First-principles data

compound; case; method; remark; result
[Co(NO3)2(H2O)3]⁰(aq); "distorted pentagonal bipyramidal, quartet, ligand bound by 4 O; ligand, in any protonation state: nitrate"; B3LYP-D4/C-PCM with no outer waters; -; "O-H bond length of the most positive H 0.971 Å; zero-point energy 276.9 kJ/mol; coordination number of Co 7"
[Zn(C7H6N2)(H2O)5]²⁺ dissolved in water; "octahedral, singlet, ligand bound by 1 ring N, protonated at ring N; ligand, in any protonation state: benzimidazole"; B3LYP-D4/C-PCM with no outer waters; -; "O-H bond length of the most positive H 0.971 Å; zero-point energy 637.3 kJ/mol; coordination number of Zn 6"
[Ce(HO2)2(H2O)5]⁺ in aqueous solution; "distorted tricapped trigonal prismatic, doublet, ligand bound by 2 O and 2 OH, protonated at coordinated O ×2; ligand, in any protonation state: peroxide"; B3LYP-D4/C-PCM with no outer waters; -; "O-H bond length of the most positive H 0.971 Å; zero-point energy 391.6 kJ/mol; coordination number of Ce 9"
[Sn(OH)2(H2O)4]²⁺ dissolved in water; octahedral, spin multiplicity 1; B3LYP-D4/C-PCM with no outer waters; -; "O-H bond length of the most positive H 0.975 Å; zero-point energy 330.6 kJ/mol; coordination number of Sn 6"
[Fe(C3H2O4)(H2O)4]⁰(aq); "octahedral, quintet, ligand bound by 2 carboxyl O; ligand, in any protonation state: malonate"; B3LYP-D4/C-PCM with no outer waters; -; "O-H bond length of the most positive H 0.971 Å; zero-point energy 395.0 kJ/mol; coordination number of Fe 6"
[La(H3SiO4)(H2O)7]²⁺ dissolved in water; "square antiprismatic, singlet, ligand bound by 1 O, protonated at O ×3; ligand, in any protonation state: silicate"; B3LYP-D4/C-PCM with no outer waters; -; "O-H bond length of the most positive H 0.970 Å; zero-point energy 557.4 kJ/mol; coordination number of La 8"
aqueous [Ti(C6H4O2)(OH)3(H2O)]⁻; "distorted octahedral, singlet, ligand bound by 2 phenolic O; ligand, in any protonation state: catecholate"; B3LYP-D4/C-PCM with no outer waters; -; "O-H bond length of the most positive H 0.970 Å; zero-point energy 390.5 kJ/mol; coordination number of Ti 6"
aqueous [Ir(OH)3(H2O)3]⁺; octahedral, doublet; B3LYP-D4/C-PCM with no outer waters; -; "O-H bond length of the most positive H 0.976 Å; zero-point energy 312.7 kJ/mol; coordination number of Ir 6"
[Fe(NH3)5(H2O)]³⁺ complex in water; octahedral, one unpaired electron; B3LYP-D4/C-PCM with no outer waters; -; "O-H bond length of the most positive H 0.973 Å; zero-point energy 589.6 kJ/mol; coordination number of Fe 6"
[Fe(H3SiO4)2(H2O)4]⁺ in aqueous solution; "octahedral, sextet, ligand bound by 2 O, protonated at O ×6; ligand, in any protonation state: silicate"; B3LYP-D4/C-PCM with no outer waters; -; "O-H bond length of the most positive H 0.972 Å; zero-point energy 513.8 kJ/mol; coordination number of Fe 6"
aqueous [B(C4H4O6)(OH)]; "trigonal planar, singlet, ligand bound by 2 alcohol O, protonated at carboxyl O ×2; ligand, in any protonation state: L-tartrate"; B3LYP-D4/C-PCM with no outer waters; -; "O-H bond length of the most positive H 0.977 Å; zero-point energy 297.8 kJ/mol; coordination number of B 3"
[SiF5(OH)]²⁻(aq); octahedral, spin multiplicity 1; B3LYP-D4/C-PCM with no outer waters; -; "O-H bond length of the most positive H 0.965 Å; zero-point energy 69.5 kJ/mol; coordination number of Si 6"
aqueous [VCl(H2O)5]²⁺; octahedral, triplet; B3LYP-D4/C-PCM with no outer waters; -; "O-H bond length of the most positive H 0.972 Å; zero-point energy 328.2 kJ/mol; coordination number of V 6"
[MoF4(H2O)2]⁰(aq); octahedral, S = 1; B3LYP-D4/C-PCM with no outer waters; a structure keeps a stray imaginary mode; "O-H bond length of the most positive H 0.974 Å; zero-point energy 152.8 kJ/mol; coordination number of Mo 6"
aqueous [BiCl(OH)(H2O)4]⁺; pentagonal pyramidal, singlet; B3LYP-D4/C-PCM with no outer waters; -; "O-H bond length of the most positive H 0.972 Å; zero-point energy 287.8 kJ/mol; coordination number of Bi 6"
[Mn(NH3)(H2O)6]²⁺ dissolved in water; pentagonal bipyramidal, sextet; B3LYP-D4/C-PCM with no outer waters; -; "O-H bond length of the most positive H 0.971 Å; zero-point energy 475.9 kJ/mol; coordination number of Mn 7"
[Ni(C6H12NO4)(H2O)2]⁺ in aqueous solution; "octahedral, triplet, ligand bound by 2 alcohol OH, 1 amine N and 1 carboxyl O, protonated at coordinated alcohol O ×2; ligand, in any protonation state: bicinate"; B3LYP-D4/C-PCM with no outer waters; -; "O-H bond length of the most positive H 0.971 Å; zero-point energy 640.5 kJ/mol; coordination number of Ni 6"
aqueous [ReO3(HO2)(H2O2)(H2O)]; "distorted octahedral, singlet, ligand bound by 1 O and 1 OH, protonated at O ×2 and coordinated O; ligand, in any protonation state: peroxide"; B3LYP-D4/C-PCM with no outer waters; -; "O-H bond length of the most positive H 0.973 Å; zero-point energy 213.0 kJ/mol; coordination number of Re 6"
aqueous [SnF4(H2O)2]; octahedral, singlet; B3LYP-D4/C-PCM with no outer waters; -; "O-H bond length of the most positive H 0.975 Å; zero-point energy 150.4 kJ/mol; coordination number of Sn 6"
[Zr(C2H4NO2)2(OH)2(H2O)]⁰(aq); "capped octahedral, singlet, ligand bound by 2 amine N and 2 carboxyl O; ligand, in any protonation state: glycinate"; B3LYP-D4/C-PCM with no outer waters; -; "O-H bond length of the most positive H 0.971 Å; zero-point energy 500.5 kJ/mol; coordination number of Zr 7"
aqueous [Ga(C2H3N3)2(H2O)4]³⁺; "octahedral, singlet, ligand bound by 2 ring N, protonated at ring N ×2; ligand, in any protonation state: 1,2,4-triazole"; B3LYP-D4/C-PCM with no outer waters; -; "O-H bond length of the most positive H 0.974 Å; zero-point energy 592.5 kJ/mol; coordination number of Ga 6"
[Zn(H2P2O7)(H2O)4]⁰(aq); "octahedral, singlet, ligand bound by 2 phosphoryl O, protonated at phosphoryl O ×2; ligand, in any protonation state: pyrophosphate"; B3LYP-D4/C-PCM with no outer waters; -; "O-H bond length of the most positive H 0.974 Å; zero-point energy 396.3 kJ/mol; coordination number of Zn 6"
[Ir(NH3)2(H2O)4]³⁺ complex in water; octahedral, spin multiplicity 1; B3LYP-D4/C-PCM with no outer waters; -; "O-H bond length of the most positive H 0.975 Å; zero-point energy 483.7 kJ/mol; coordination number of Ir 6"
aqueous [NbOF4(H2O)]⁻ ion; distorted coordination octahedron, total spin 0; B3LYP-D4/C-PCM with no outer waters; -; "O-H bond length of the most positive H 0.971 Å; zero-point energy 90.2 kJ/mol; coordination number of Nb 6"
aqueous [CrCl4(H2O)2]⁻ ion; octahedral, spin multiplicity 4; B3LYP-D4/C-PCM with no outer waters; -; "O-H bond length of the most positive H 0.972 Å; zero-point energy 143.2 kJ/mol; coordination number of Cr 6"
[Zr(H2O)8]⁴⁺ in aqueous solution; eight-coordinate square antiprism, spin singlet; B3LYP-D4/C-PCM with no outer waters; -; "O-H bond length of the most positive H 0.972 Å; zero-point energy 519.2 kJ/mol; harmonic wavenumber of the symmetric stretch of the bonds to Zr 445 cm-1; coordination number of Zr 8"
aqueous [MoF3(OH)2(H2O)]⁻ ion; distorted octahedral, triplet; B3LYP-D4/C-PCM with no outer waters; -; "O-H bond length of the most positive H 0.971 Å; zero-point energy 147.6 kJ/mol; coordination number of Mo 6"
aqueous [Si(C2H3O2)(OH)3]; "tetrahedral, singlet, ligand bound by 1 carboxyl O; ligand, in any protonation state: acetate"; B3LYP-D4/C-PCM with no outer waters; -; "O-H bond length of the most positive H 0.969 Å; zero-point energy 245.2 kJ/mol; coordination number of Si 4"
[Ru(C5H5N)(H2O)5]³⁺ complex in water; "octahedral, doublet, ligand bound by 1 ring N; ligand, in any protonation state: pyridine"; B3LYP-D4/C-PCM with no outer waters; -; "O-H bond length of the most positive H 0.975 Å; zero-point energy 583.9 kJ/mol; coordination number of Ru 6"
[Ti(C6H5O7)(OH)3]²⁻(aq); "distorted octahedral, singlet, ligand bound by 1 alcohol O and 2 carboxyl O, protonated at carboxyl O; ligand, in any protonation state: citrate"; B3LYP-D4/C-PCM with no outer waters; -; "O-H bond length of the most positive H 0.968 Å; zero-point energy 409.6 kJ/mol; coordination number of Ti 6"
[Ru(C4H5O4)(OH)(H2O)4]⁺ in aqueous solution; "octahedral, doublet, ligand bound by 1 carboxyl O, protonated at carboxyl O; ligand, in any protonation state: succinate"; B3LYP-D4/C-PCM with no outer waters; -; "O-H bond length of the most positive H 0.973 Å; zero-point energy 555.8 kJ/mol; coordination number of Ru 6"
aqueous [Pd(C2H3N3)(OH)(H2O)2]⁺; "square planar, singlet, ligand bound by 1 ring N, protonated at ring N; ligand, in any protonation state: 1,2,4-triazole"; B3LYP-D4/C-PCM with no outer waters; -; "O-H bond length of the most positive H 0.973 Å; zero-point energy 332.2 kJ/mol; coordination number of Pd 4"